Simulation summary

Formula  Symmetry  System  Theory  DOS near E_F (about ±0.2 eV) [states/eV per atom]
(11-20) LaNiCu2 surface  R3m, No. 160  6.2 Å film  DFT (PBEsol)  0.565